{"compound": "wurtzite AlN doped with 33.3% Er on the cation sites", "system": "zero stress, single Al32Er16N48 SQS, lowest-energy unconstrained switching path found, 48 f.u. reversed", "method": "HSE06 on r²SCAN+rVV10 geometries", "remark": "4f levels left out", "calculated bandgap (at the transition state) [eV]": 3.79}